DFT results

Formula & Symmetry & System & observed & Functional & Remark & Result \\
\hline
L12 CrPd$_{3}$ & Pm-3m, No. 221 & - & - & DFT-PBEsol & not the ground state & formation energy -0.05 eV per atom \\
trigonal AgAu$_{2}$CaZn$_{2}$ & P-3m1, No. 164 & - & - & DFT-r2SCAN & - & density of states within about 0.2 eV of the Fermi level 0.319 states/eV per atom; Drude plasma energy (mean over directions) 6.179 eV; Drude plasma energy (in the basal plane) 6.777 eV; Drude plasma energy (along c) 4.762 eV; resistivity times mean free path, ρλ (mean over directions) 12.66 10⁻¹⁶ Ω m²; resistivity times mean free path, ρλ (in the basal plane) 10.69 10⁻¹⁶ Ω m² \\
monoclinic As$_{4}$BaPb$_{4}$Sr & P2/m, No. 10 & - & - & r2SCAN+rVV10 & - & mean distance from the Pb site to its 3 nearest neighbours 2.873 Å \\
Li2CdI4 & I-42m & - & - & LDA+SOC & - & formation energy -1.21 eV per atom \\
rhombohedral Cd$_{3}$Mg$_{2}$STe$_{4}$ & R3m, No. 160 & - & - & DFT-HSE06 & - & formation energy -0.81 eV per atom \\
orthorhombic Al$_{3}$PtTi$_{2}$ & Cmmm, No. 65 & - & - & EAM (force field) & doubtful: it relaxed to a cell whose proportions differ from the given one's by over 8% & shear modulus (Hill average) 29.88 GPa; Young's modulus (Hill average) 82.11 GPa; Poisson's ratio (Hill average) 0.374; longitudinal speed of sound in a polycrystal 4.873 km/s; transverse speed of sound in a polycrystal 2.188 km/s; elastic Debye temperature 288.7 K \\
rhombohedral MgO$_{2}$Zn & R3m, No. 160 & -1.5% biaxial strain in the (0001) plane & - & rigid-ion Morse (force field) & - & energy relative to the unstrained cell 3.962 meV/atom; mean in-plane stress, positive in tension -3.633 GPa \\
monoclinic Cd$_{3}$MgS$_{4}$ & C2/m, No. 12 & - & - & DFT-PBEsol & - & formation energy -0.78 eV per atom \\
hexagonal B$_{2}$Nb$_{4}$SSn & P-6m2, No. 187 & - & - & MACE-MPA-0 (machine-learned potential) & - & bulk modulus 145 GPa \\
AgSbSe & Pnma & - & - & DFT-HSE06 & - & electron effective mass 0.07 electron masses \\
orthorhombic Al$_{2}$InN$_{3}$ & Imm2, No. 44 & +3.6% biaxial strain in the (001) plane & - & HSE06+BSE & - & refractive index at 589 nm with excitons 2.423 \\
BTe & P-3m1 & - & - & HSE06+BSE & - & binding energy of the lowest direct exciton 0.171 eV; refractive index at 589 nm with excitons 3.313 \\
Ca4MgTe4S & Immm & - & - & SevenNet-l3i5+D3(BJ) (machine-learned potential) & - & formation energy -1.60 eV per atom \\
orthorhombic CdPbSe$_{2}$ & Pmc2$_{1}$, No. 26 & - & - & DFT-r2SCAN & - & electron effective mass 0.47 electron masses \\
trigonal Ba$_{2}$H$_{2}$Se & P-3m1, No. 164 & at 2 GPa & - & DFT-HSE06 & - & calculated smallest direct gap 3.193 eV \\
tetragonal MgPd$_{2}$Pt & P4/mmm, No. 123 & +2% biaxial strain in the (001) plane & - & optPBE-vdW & - & volume 15.9 Å³ per atom \\
triclinic As$_{7}$P$_{5}$Ru$_{3}$ & P1, No. 1 & - & - & DFT-PBEsol & - & formation energy -0.30 eV per atom \\
orthorhombic Al$_{2}$GaN$_{4}$Sc & Pmm2, No. 25 & +2% biaxial strain in the (001) plane, other dimensions held & - & DFT-r2SCAN & - & lowest optical phonon at the zone centre (negative if imaginary) 161.6 cm⁻¹; mean electronic relative permittivity 5.246; long-wavelength refractive index (mean over directions) 2.290 \\
triclinic BaCaSSe & P1, No. 1 & - & - & SevenNet-l3i5 (machine-learned potential) & - & formation energy -2.05 eV per atom \\
MgZn3Se2Te2 & Pm & - & - & PET-OMat-S (machine-learned potential) & without LO-TO splitting & highest zone-center phonon 268 cm⁻¹ \\
hexagonal GaInLu & P-6m2, No. 187 & - & - & DFT-r2SCAN & - & calculated band gap 0.00 eV \\
zircon (O$_{4}$SiZr) & - & +4.5% biaxial strain in the (110) plane & unstrained O4SiZr (body-centred tetragonal, I41/amd): band gap = 6.5 eV (approximate) & DFT-r2SCAN & - & calculated band gap 4.85 eV \\
Zr3S2Se4 & R3 & - & - & r2SCAN+D3(BJ) & - & volume 24.6 Å³ per atom \\
VAu4 & Fmmm & - & - & DFT-HSE06 & - & calculated band gap 0.00 eV \\